First-principles data

compound & case & functional & remark & interatomic distance of the former O–H bond in the product [Å] & MBO of the broken O–H bond in the product & Mayer bond order (MBO) of the newly formed Ru–O bond in the product & Mayer bond order (MBO) of the newly formed Ru–H bond in the product \\
\hline
gas-phase oxidative addition Ru(dmbd)(CO)2 + CH3OH → RuH(CH3O)(dmbd)(CO)2 & dmbd: 2,3-dimethylbutadiene & ωB97X-D3(BJ) & a species has a lower, rearranged form & 2.55 & 0.00 & 0.59 & 0.89 \\